- Al₂WO₆ (space group #162), -3.6% biaxial strain in the (0001) plane, other dimensions held: PBEsol softest optical mode frequency at q = 0 (negative if unstable) 268.8 cm^-1, average ε∞ 5.197, polarization-averaged long-wavelength refractive index 2.280, birefringence (ne − no) 0.195
- CoGaGe (space group F-43m): HSE06 softest optical mode frequency at q = 0 (negative if unstable) 184.0 cm^-1
- Cu₄SnSb (space group #166): HSE06 softest optical mode frequency at q = 0 (negative if unstable) -40.07 cm^-1
- Y₂NiZnSi₂ (space group #25), at 2.5 GPa: PBEsol (remark: doubtful: it relaxed to a cell whose proportions differ from the given one's by over 8%) softest optical mode frequency at q = 0 (negative if unstable) 115.0 cm^-1
- BaAl₂SiSe₆ (space group #1), +1.2% biaxial strain in the (010) plane: MACE-MPA-0 (machine-learned potential) softest optical mode frequency at q = 0 (negative if unstable) 37.16 cm^-1
- ScZrTi₂Sb₂ (space group #107): r2SCAN softest optical mode frequency at q = 0 (negative if unstable) 97.82 cm^-1
- Y₂TeH₄ (space group #166): LDA softest optical mode frequency at q = 0 (negative if unstable) 115.1 cm^-1
- As4Se5 (space group P21/m), at 6 GPa: HSE06+D3(BJ) softest optical mode frequency at q = 0 (negative if unstable) 27.25 cm^-1
- BeZn₂Te₃ (space group #156), at 1 GPa: PBEsol softest optical mode frequency at q = 0 (negative if unstable) 35.52 cm^-1, average ε∞ 8.464, polarization-averaged long-wavelength refractive index 2.909, birefringence (ne − no) 0.018
- TiRh₂ (space group #65), +0.5% biaxial strain in the (001) plane: r2SCAN softest optical mode frequency at q = 0 (negative if unstable) 98.51 cm^-1
- P₂O₂Se (space group #139): PBEsol softest optical mode frequency at q = 0 (negative if unstable) -396.3 cm^-1
- In₃N₂As (space group #156): PBEsol softest optical mode frequency at q = 0 (negative if unstable) 23.08 cm^-1
- Mo₂PtNi (space group #123): PET-OMat-S (machine-learned potential) softest optical mode frequency at q = 0 (negative if unstable) 117.4 cm^-1
- Ag₂ZnPbTe₄ (space group #121): LDA softest optical mode frequency at q = 0 (negative if unstable) 33.30 cm^-1
- ordered Cd₀.₂₅Zn₀.₇₅O (space group #115), +1% uniaxial strain along [001], other dimensions held: PBEsol softest optical mode frequency at q = 0 (negative if unstable) 64.47 cm^-1
- CaPdAlSi₂ (space group #119), +3.6% biaxial strain in the (100) plane, other dimensions held: PBEsol softest optical mode frequency at q = 0 (negative if unstable) 69.17 cm^-1